Computed values

Co3 Cu4 Ni1 [P3m1]; rMS-RPBEl (remark: doubtful: it includes the strain energy of another functional's geometry); formation energy per atom 0.07 eV/atom
ordered YCd₀.₅Mg₀.₂₅Zn₀.₂₅AsO [I4̄2m]; DFT (r2SCAN); formation energy per atom -2.02 eV/atom
quaternary Heusler MnRhCoSn; DFT (LDA) (remark: doubtful: it includes the strain energy of another functional's geometry); formation energy per atom -0.10 eV/atom
Ru5PtAg4Cu4 [P-1]; hybrid DFT (HSE06); formation energy per atom 0.26 eV/atom
NbPtAu [Cmcm]; DFT (PBEsol); formation energy per atom -0.47 eV/atom
Al1 Pb2 Ti5 [I4/mcm]; WC (remark: doubtful: it includes the strain energy of another functional's geometry); formation energy per atom -0.18 eV/atom
Al3 Au1 Rh2 Zr3 [P6̄2m]; DFT (r2SCAN); formation energy per atom -0.84 eV/atom
PtAl4Si [R-3m]; optB88-vdW (remark: doubtful: it includes the strain energy of another functional's geometry); formation energy per atom -0.50 eV/atom